First-principles data

harmonic transition-state theory on r2SCAN+rVV10//rev-vdW-DF2 predicts that the dissociation step *Ir(PF₃)₂ → *Ir(PF₃) + *PF₃ on the (111) facet of Ir (remark: the same calculation in rev-vdW-DF2 missed its lab check on barriers; the saddle has no imaginary mode on a rigid slab) has a log10 of the forward rate constant in s⁻¹ (200 °C) of 8.4, a log10 of the forward rate constant in s⁻¹ (300 °C) of 9.1, a log10 of the forward rate constant in s⁻¹ (400 °C) of 9.6 and a log10 of the backward rate constant in s⁻¹ (300 °C, per site at unit coverages) of 8.7.
harmonic transition-state theory on optB88-vdW//rev-vdW-DF2 predicts that the reaction W((CH3)3CN)2* → W(CH3C(CH2)(CH3)N)((CH3)3CN)* + H* on Si-terminated tetragonal WSi2(112) (remark: the same calculation in rev-vdW-DF2 missed its lab check on barriers) has a log10 of the forward rate constant in s⁻¹ (200 °C) of -3.9, a log10 of the forward rate constant in s⁻¹ (300 °C) of -1.0, a log10 of the forward rate constant in s⁻¹ (400 °C) of 1.0 and a log10 of the backward rate constant in s⁻¹ (300 °C, per site at unit coverages) of -7.1.
harmonic transition-state theory on rev-vdW-DF2 predicts that the reaction C2* → 2 C* on Mo(110) precovered with 10.7 O per nm² (in-plane cell area 1.12 nm²) (remark: this method missed its lab check on clean surfaces' barriers; the layer rearranges into a higher form than its reference, and a lower one may exist; the layer has a lower arrangement that the search missed) has a log10 of the forward rate constant in s⁻¹ (200 °C) of 6.3, a log10 of the forward rate constant in s⁻¹ (300 °C) of 7.5 and a log10 of the forward rate constant in s⁻¹ (400 °C) of 8.3.
harmonic transition-state theory on rev-vdW-DF2 gives the reaction Sc(Me-amd)Cp2* → ScCp2* + Me-amd* on Al/Sc-terminated Al3Sc(111) (Me-amd: N,N'-dimethylacetamidinate) (remark: this method missed its lab check on barriers; only an estimate, as no saddle converged) a log10 of the forward rate constant in s⁻¹ (200 °C) of 10.0, a log10 of the forward rate constant in s⁻¹ (300 °C) of 10.4, a log10 of the forward rate constant in s⁻¹ (400 °C) of 10.7, a log10 of the backward rate constant in s⁻¹ (300 °C, per site at unit coverages) of 7.3 and a log10 of the reaction probability per collision from the gas (300 °C) of 0.0.
harmonic transition-state theory on optB88-vdW//rev-vdW-DF2 gives the reaction CNH* → NH* + C* on N-terminated ε-TaN(10-11) (remark: the same calculation in rev-vdW-DF2 missed its lab check on barriers) a log10 of the forward rate constant in s⁻¹ (200 °C) of -1.0, a log10 of the forward rate constant in s⁻¹ (300 °C) of 1.5, a log10 of the forward rate constant in s⁻¹ (400 °C) of 3.3 and a log10 of the backward rate constant in s⁻¹ (300 °C, per site at unit coverages) of -4.5.
harmonic transition-state theory on RPBE//rev-vdW-DF2 gives the H-transfer step from adsorbed CH₂OH to the Ni(111) surface, CH₂OH* → HCHO* + H* a log10 of the forward rate constant in s⁻¹ (200 °C) of 7.3, a log10 of the forward rate constant in s⁻¹ (300 °C) of 8.4, a log10 of the forward rate constant in s⁻¹ (400 °C) of 9.1 and a log10 of the backward rate constant in s⁻¹ (300 °C, per site at unit coverages) of 5.0.
harmonic transition-state theory on optB88-vdW//rev-vdW-DF2 predicts that the reaction NO* → N* + O* on Si-terminated Mo5Si3(110) (remark: the same calculation in rev-vdW-DF2 missed its lab check on barriers) has a log10 of the forward rate constant in s⁻¹ (200 °C) of 10.9, a log10 of the forward rate constant in s⁻¹ (300 °C) of 11.3, a log10 of the forward rate constant in s⁻¹ (400 °C) of 11.7 and a log10 of the backward rate constant in s⁻¹ (300 °C, per site at unit coverages) of -12.7.
harmonic transition-state theory on r2SCAN+rVV10//rev-vdW-DF2 predicts that the reaction cyclo[C(CH2CH3)CH2CH2CHCH]* → EtCpH* + H* on Al/Ni-terminated NiAl(110) (EtCpH: 1-ethylcyclopentadiene) (remark: the same calculation in rev-vdW-DF2 missed its lab check on barriers) has a log10 of the forward rate constant in s⁻¹ (200 °C) of 8.5, a log10 of the forward rate constant in s⁻¹ (300 °C) of 9.5, a log10 of the forward rate constant in s⁻¹ (400 °C) of 10.1 and a log10 of the backward rate constant in s⁻¹ (300 °C, per site at unit coverages) of 6.5.
harmonic transition-state theory on rev-vdW-DF2 gives the H-transfer step from adsorbed CH₂OH to the Ru(10-15) surface, CH₂OH* → HCHO* + H* (remark: this method missed its lab check on barriers) a log10 of the forward rate constant in s⁻¹ (200 °C) of 8.8, a log10 of the forward rate constant in s⁻¹ (300 °C) of 9.5, a log10 of the forward rate constant in s⁻¹ (400 °C) of 10.1 and a log10 of the backward rate constant in s⁻¹ (300 °C, per site at unit coverages) of 3.8.
harmonic transition-state theory on r2SCAN+rVV10//rev-vdW-DF2 predicts that the reaction CHCHC* → CHC* + CH* on Si/Ti-terminated C54-TiSi2(131) (axes a < b < c) (remark: the same calculation in rev-vdW-DF2 missed its lab check on barriers) has a log10 of the forward rate constant in s⁻¹ (200 °C) of 0.9, a log10 of the forward rate constant in s⁻¹ (300 °C) of 3.1, a log10 of the forward rate constant in s⁻¹ (400 °C) of 4.6 and a log10 of the backward rate constant in s⁻¹ (300 °C, per site at unit coverages) of 2.6.
harmonic transition-state theory on r2SCAN+rVV10//rev-vdW-DF2 gives the reaction Rh(acac)(CO)2* → Rh(CH3C(O)CHC(CH2)O)(CO)2* + H* on Rh(111) precovered with 1.3 acac per nm² (1.57 nm² cell, acac: acetylacetonate) (remark: the same calculation in rev-vdW-DF2 missed its lab check on clean surfaces' barriers; the slab's lower magnetic state isn't used; may be too fast, as any rise to the separated fragments isn't counted) a log10 of the forward rate constant in s⁻¹ (200 °C) of 9.4, a log10 of the forward rate constant in s⁻¹ (300 °C) of 10.0, a log10 of the forward rate constant in s⁻¹ (400 °C) of 10.4 and a log10 of the reaction probability per collision from the gas (300 °C, if the layer doesn't block it) of 0.0.
harmonic transition-state theory on rev-vdW-DF2 gives Ti(C₂H₅)I₃* → Ti(C₂H₄)I₃* + H* on the Al-terminated Al₃Ti(110) surface (remark: this method missed its lab check on barriers; further bonds break past the saddle) a log10 of the forward rate constant in s⁻¹ (200 °C) of 4.7, a log10 of the forward rate constant in s⁻¹ (300 °C) of 6.2, a log10 of the forward rate constant in s⁻¹ (400 °C) of 7.3 and a log10 of the backward rate constant in s⁻¹ (300 °C, per site at unit coverages) of 8.7.
harmonic transition-state theory on RPBE//rev-vdW-DF2 predicts that loss of one H atom from adsorbed HCN to the surface, forming CN* and H*, on Si-terminated MoSi₂(112) in the tetragonal phase (remark: the surface itself rearranges) has a log10 of the forward rate constant in s⁻¹ (200 °C) of 1.7, a log10 of the forward rate constant in s⁻¹ (300 °C) of 3.8 and a log10 of the forward rate constant in s⁻¹ (400 °C) of 5.3.
harmonic transition-state theory on rev-vdW-DF2 gives the reaction Al(C2H5)(Cp)* → Al(Cp)* + C2H5* on Al-terminated θ-CuAl2(001) (remark: this method missed its lab check on barriers; a bond is so stretched that an adsorbate may be little more than its pieces; the path may not begin at the reactant's pose) a log10 of the forward rate constant in s⁻¹ (200 °C) of 8.1, a log10 of the forward rate constant in s⁻¹ (300 °C) of 8.8 and a log10 of the forward rate constant in s⁻¹ (400 °C) of 9.3.
harmonic transition-state theory on optB88-vdW//rev-vdW-DF2 gives the splitting of an adsorbed C₂H₄ molecule into 2 CH₂ adspecies on Al/Co-terminated CoAl(110) (remark: the same calculation in rev-vdW-DF2 missed its lab check on barriers; the program warned about an electronic state) a log10 of the forward rate constant in s⁻¹ (200 °C) of 0.4, a log10 of the forward rate constant in s⁻¹ (300 °C) of 2.7, a log10 of the forward rate constant in s⁻¹ (400 °C) of 4.3, a log10 of the backward rate constant in s⁻¹ (300 °C, per site at unit coverages) of 6.3 and a log10 of the reaction probability per collision from the gas (300 °C) of -3.6.
harmonic transition-state theory on RPBE//rev-vdW-DF2 gives the reaction Al(N(CH3)2)2Cl* → Al(N(CH3)2)2* + Cl* on Al-terminated Al3Ta(110) a log10 of the forward rate constant in s⁻¹ (200 °C) of 8.0, a log10 of the forward rate constant in s⁻¹ (300 °C) of 8.9, a log10 of the forward rate constant in s⁻¹ (400 °C) of 9.6, a log10 of the backward rate constant in s⁻¹ (300 °C, per site at unit coverages) of 11.4 and a log10 of the reaction probability per collision from the gas (300 °C) of 0.0.